At the DFT-LDA level, W3MoS7O (Pm) (remark: doubtful: it includes the strain energy of another functional's geometry) shows an energy of mixing from W3MoS8 and W3MoO8 in the Pmm2 structure of 36.21 meV/atom.